Simulation summary

formula, symmetry, method, result
yttrium carbide (Y₂C), P3̄m1, r2SCAN+rVV10, layer net moment 1.98 μB per formula unit; layer thickness between outermost nuclei 2.66 Å; layer strain when freed -0.4 %; layer spacing in the crystal 6.16 Å; shortest contact between layers 4.05 Å
Nb2Se3, P21/m, r2SCAN+rVV10, layer net moment 0.38 μB per formula unit; layer thickness between outermost nuclei 3.60 Å; layer spacing in the crystal 6.50 Å; shortest contact between layers 3.61 Å
CrPSeS₃, C2/m, r2SCAN+rVV10, layer net moment 3 μB per formula unit; layer thickness between outermost nuclei 3.62 Å; layer strain when freed 0.0 %; layer spacing in the crystal 6.16 Å; shortest contact between layers 3.69 Å
NpBr₂F, R3m, r2SCAN+rVV10, layer net moment 4 μB per formula unit; layer thickness between outermost nuclei 3.90 Å; layer strain when freed 0.0 %; layer spacing in the crystal 6.97 Å; shortest contact between layers 3.90 Å
chromium titanium selenide (CrTi₂Se₆), C2/m, r2SCAN+rVV10, layer net moment 2.6 μB per formula unit; layer thickness between outermost nuclei 3.09 Å; layer strain when freed -0.3 %; layer spacing in the crystal 6.27 Å; shortest contact between layers 3.75 Å
sodium plutonium bromide (NaPu₃Br₈), R3̄m, r2SCAN+rVV10, layer net moment 17 μB per formula unit; layer thickness between outermost nuclei 3.31 Å; layer strain when freed -1.1 %; layer spacing in the crystal 6.09 Å; shortest contact between layers 3.87 Å
sodium molybdenum chloride (Na₂MoCl₆), R3̄, r2SCAN+U+rVV10, layer net moment 2 μB per formula unit; layer thickness between outermost nuclei 2.78 Å; layer strain when freed 0.2 %; layer spacing in the crystal 5.62 Å; shortest contact between layers 3.64 Å
CrPSe3, P21/m, r2SCAN+rVV10, layer net moment 3 μB per formula unit; layer thickness between outermost nuclei 3.61 Å; layer strain when freed 0.0 %; layer spacing in the crystal 6.44 Å; shortest contact between layers 3.49 Å